DFT results

formula	space group	theory	volume [Å³ per atom]
ZrPdPtAu	I-4m2	DFT-r2SCAN	16.8
Sc4SeBr6	Pbam	r2SCAN+rVV10	28.2
Sc4Zn2GaAl	R-3m	DFT-r2SCAN	18.7
RbK2CrF6	P21/c	r2SCAN+U	17.1